| Formula | Space group | Case | Theory | Result |
|---|---|---|---|---|
| GdLu7Mo11O44(SO4) | P1 | - | r2SCAN | calculated density 4.04 g/cm3; decomposition energy (negative if stable) 4 meV atom⁻¹; atomization energy per atom 6.13 eV per atom |
| γ-Ca2SiO4 | Pnma | (100) surface | r²SCAN+rVV10 | ionization energy (IE) calculated with a semilocal XC functional 4.77 eV; electron affinity at the semilocal level 0.02 eV |
| ordered Mg0.75Hg0.25Te | I-42m | - | r²SCAN+rVV10 | K_0 40 GPa |
| ZrMoGa4 | C2/m | - | r2SCAN | V/N 16.4 Å³ per atom |